[DD-PBE0 on HSE06 geometries] ZrHfO4 (Pc), Cu replacing Hf, polar orthorhombic phase, Hf and Zr in alternate (001) planes, charge +1, spin 2, about C1 symmetry, nucleus: Zr with 7 O at 2.04 to 2.30 Å, 3.62 Å from the atom with the most spin (remark: hardly checked against measurements for such a metal; this charge is never the stable one; a lower, rearranged state exists; the isotropic part lacks core polarization): axial hyperfine parameter b of ⁹¹Zr (defined by A∥ = a + 2b) = -0.75 MHz
[ωB97M-V//ωB97X-D3(BJ)] reaction WH3(g) + e⁻ → WH2⁻(g) + H(g) (remark: not checked against measurements): reaction threshold energy from thermochemistry at 0 K = 2.19 eV
[scalar-relativistic ωB97M-V] single gas-phase pair of neutral Ru and Ba atoms, lowest electronic state found, head-on collision, by centre-of-mass energy (remark: not checked against measurements): r_min at 1000 eV = 0.718 Å, r_min at 3000 eV = 0.519 Å
[r²SCAN] TiSi2 (Cmcm), H interstitial defect, another low site, H next to 2 Si and 3 Ti, 1.77 Å from the nearest ideal Si site (remark: rough, from a coarse k-mesh): trace of the relaxation volume tensor = 2.0 Å³
[DD-RSH-CAM] rhombohedral AlLaO3 (R-3c), C replacing Al: nearest-neighbor C-O distance (charge state +1) = 1.27 Å, displacement of C from the lattice site in charge state +1 = 0.95 Å, nearest-neighbor C-O distance (charge state 0) = 1.36 Å, displacement of C from the lattice site in charge state 0 = 0.77 Å, nearest-neighbor C-O distance (charge state -1) = 1.29 Å, displacement of C from the lattice site in charge state -1 = 1.55 Å
[HSE06 ΔSCF] SiO2 on Si(001), O atom (bonded to 2 Si at 1.61 to 1.63 Å with an angle of 144°; 3.9 Å from the defect's centre; 1.8 Å into the amorphous SiO2 from the interface) at a Si dangling bond (backed by three Si, a model of the Pb1 centre) with N in place of the Si (charge 0; 1.2 Å into the Si from the interface) in a stack (remark: atoms' shifts narrowly missed their lab check; one small model of the interface): O 1s CLS vs. mean BE inside defect-free a-SiO2 = -0.64 eV
[r2SCAN+rVV10 on r2SCAN geometries] added zinc atom in amorphous SiOₓ at x = 1.5, charge 0, mean over cells' lowest sites (remark: not checked against measurements; the glass is a bond-switching model): formation energy in the Zn-rich limit (bulk Zn reference) = 1.31 eV, solution energy (atomic Zn reference) = -0.38 eV
[r²SCAN] one excess H2O in molecular or dissociated (2 OH) form in a-InGaZnO (In/Ga/Zn = 1/1/4), at a site beside a void where it rests at charge 0 as two hydroxyls, with O bonded to In at 2.12 Å, In at 2.23 Å, and O bonded to Zn at 1.97 Å, In at 2.20 Å, Zn at 2.43 Å, Fermi level at the conduction band minimum, against water vapour (remark: a learned potential made the glass; not checked against measurements, and a related check on crystals missed; without dispersion; one site in one model; includes a lasting rearrangement of the glass): E_form, charge state 0 = -1.47 eV
[RPBE] a single Pt adatom on Ru(0001), unreacted with the surface (remark: the same calculation in r2SCAN+rVV10 missed its lab check): binding energy relative to the free atom (positive = bound) = 4.64 eV
[B2GP-PLYP-D3(BJ)//ωB97X-D3(BJ)] gas-phase dissociative electron attachment e⁻ + BMe2(NCO) → BMe2⁻ + NCO (remark: not checked against measurements): reaction threshold energy from thermochemistry at 0 K = 5.98 eV
[r²SCAN] erbium-doped wurtzite GaN (50% of cation sites), stress-free, one quasi-random Ga24Er24N48 cell (remark: not checked against measurements): ε⊥(0) relative to c at fixed strain = 11.81, clamped static relative permittivity along the c axis = 15.64
[RPBE//r2SCAN+rVV10] H-covered Si(001)-2×1, strained by +1.5% in its plane, reaction SiH2(g) + H* → SiH3* (insertion in a surface bond) at a surface Si atom, 2.44 nm² cell (remark: not checked against measurements; a structure isn't fully relaxed): reaction energy ΔE, separated reactants → product = -2.48 eV